First-principles data

[BEEF-vdW] Cu2ZnTiS2Se2 (space group Fmm2): CBM effective mass = 1.20 m_0
[PET-OMat-S (machine-learned potential)] silver copper tin telluride (Ag2CuSnTe4) (space group Aem2): enthalpy of formation = -0.14 eV/atom
[r²SCAN] tantalum chromium boride (TaCr2B4) (space group Immm): theoretical density = 8.935 g/cm3, average distance from each atom to its closest neighbor = 1.974 Å, unit-cell parameter a = 3.006 Å, b = 3.094 Å, c = 13.12 Å, average Ta-site bond length (12 nearest neighbors) = 2.384 Å
[GGA-PBEsol] Co-Pt-Pd-Ni compound CoPtPdNi5 (space group P4/mmm), under uniaxial strain of -0.5% in the [110] direction: electronic DOS in a window of about ±0.2 eV centered on the Fermi energy = 1.409 states/eV per atom, spin polarisation in the vicinity of the Fermi level = -69.33 %, largest local spin magnetic moment μ_spin = 1.856 Bohr magnetons, energy relative to the unstrained structure = 0.243 meV/atom, axial stress under uniaxial loading (tensile positive) = -1.284 GPa